compound & space group & case & theory & remark & lattice thermal conductivity at 300 K (free paths limited by boundaries to 20 nm) [W/(m K)] & lattice thermal conductivity at 300 K (free paths limited by boundaries to 100 nm) [W/(m K)] & lattice thermal conductivity at 300 K (free paths limited by boundaries to 1000 nm) [W/(m K)] \\
\hline
3C-carborundum & F-43m, no. 216 & cadmium incorporated on the silicon sublattice, defect density 1e20 cm-3, +1 charge state, 3 unpaired spins, electron-phonon scattering not included & PBEsol (partly with r2SCAN force constants) + T-matrix and Boltzmann transport & the same calculation in r2SCAN missed its lab check on dopants that give free carriers; the defect's scattering is probably a little low; leaves out scattering by the defect's spin or reorientation; may not be converged in the phonon mesh; from a small supercell, whose images affect the defect strongly; sensitive to a small gap between the defect's levels & 28.8 & 61.4 & 95.8 \\